Al3Ta in I4/mmm, tetragonal D0_22, Al excess of 0.2 at.% by r2SCAN + transition-state theory with r2SCAN vibrations (remark: this method missed its lab check on diffusion in compounds; a lower path may exist) → Ea of Ta net-transport diffusivity (not tracer) at 300 °C, ∥ c 5.69 eV, log10 of the mass-transport (non-tracer) diffusion coefficient of Ta along the c axis in cm²/s at 100 °C -76.9, log10 of the mass-transport (non-tracer) diffusion coefficient of Ta along the c axis in cm²/s at 300 °C -50.1, log10 of the mass-transport (non-tracer) diffusion coefficient of Ta along the c axis in cm²/s at 400 °C -42.7, D0 of Ta for net transport (not tracer), ∥ c 0.9 cm²/s, c-axis diffusion activation volume of Ta for net transport, not tracer diffusion 1.38 atomic volumes